When Y11Pt4Ga9 [Cmmm] is calculated with r2SCAN, the calculated band-gap energy is 0.00 eV.

We ran HSE06 on triclinic HgIn₂Se₃S [P1, no. 1] and found that its calculated band-gap energy is 1.57 eV.

We ran HSE06 on monoclinic Zn₃PAt₃ [Pm, no. 6] and found that its calculated band-gap energy is 2.11 eV.

We ran HSE06 on K2BiCu3F12 [R-3m] and found that its calculated band-gap energy is 0.00 eV.

We ran HSE06 on rhombohedral Cm₂H₄Te [R-3m, no. 166] and found that its calculated band-gap energy is 2.06 eV.

We ran r2SCAN on tetragonal BaCoRuAs₂ [I-4m2, no. 119] and found that its calculated band-gap energy is 0.00 eV.

We ran HSE06 on monoclinic TlAuTc₂O₈ [C2/m, no. 12] and found that its calculated band-gap energy is 1.59 eV.

When rhombohedral Ce₆AmO₁₂ [R-3, no. 148] is calculated with HSE06, the calculated band-gap energy is 0.15 eV.

When hexagonal Nb₂V₃Ga [P6₃/mmc, no. 194] is calculated with r2SCAN, the calculated band-gap energy is 0.00 eV.

When orthorhombic HfZr₂C₂ [Immm, no. 71] is calculated with r2SCAN, the calculated band-gap energy is 0.00 eV.

When Li3Sc3TiS8 [R-3m] is calculated with HSE06, the calculated band-gap energy is 1.87 eV.

When tetragonal Tl₂SeF [P4/nmm, no. 129] is calculated with HSE06, the calculated band-gap energy is 0.00 eV.

We ran r2SCAN on cubic Gd₂TcGa₆ [Fm-3m, no. 225] and found that its calculated band-gap energy is 0.00 eV.

We ran HSE06 on orthorhombic FrAgF₅ [Immm, no. 71] and found that its calculated band-gap energy is 1.36 eV.

We ran HSE06 on rhombohedral AgScS₂ [R-3m, no. 166] and found that its calculated band-gap energy is 2.45 eV.

We ran r2SCAN on triclinic Pd₂RhSe₄ [P-1, no. 2] and found that its calculated band-gap energy is 0.00 eV.

As measured, BeTe (F-43m) has a band gap of 2.8 eV (indirect). We ran HSE06 on tetragonal beryllium telluride [P4₂/mnm, no. 136] and found that its calculated band-gap energy is 2.67 eV.

When cubic Cs₂TlCuF₆ [Fm-3m, no. 225] is calculated with HSE06, the calculated band-gap energy is 1.70 eV.

When monoclinic Hf₂V₃Si₄ [P2₁/c, no. 14] is calculated with r2SCAN, the calculated band-gap energy is 0.00 eV.

We ran r2SCAN on cubic ZrRhZnIn [F-43m, no. 216] and found that its calculated band-gap energy is 0.00 eV.

We ran r2SCAN on cubic calcium iron hydride [Fm-3m, no. 225] and found that its calculated band-gap energy is 2.05 eV.

We ran r2SCAN on tetragonal BaRhSn₂Ge [I4mm, no. 107] and found that its calculated band-gap energy is 0.00 eV.

When monoclinic Rb₂NaMnO₄ [P2₁/m, no. 11] is calculated with r2SCAN+U, the calculated band-gap energy is 2.22 eV.

When rhombohedral NiPt₂Si₄ [R-3m, no. 166] is calculated with r2SCAN, the calculated band-gap energy is 0.00 eV.